Simulation summary

crystal, space group, method, calculated least direct gap [eV], calculated band gap with spin-orbit coupling [eV], density [g/cm³], energy above competing phases [meV/atom]
Sc₄Nb₄TeO₄₈P₈S₃, P1, r2SCANh, 3.67, 3.67, 3.01, 49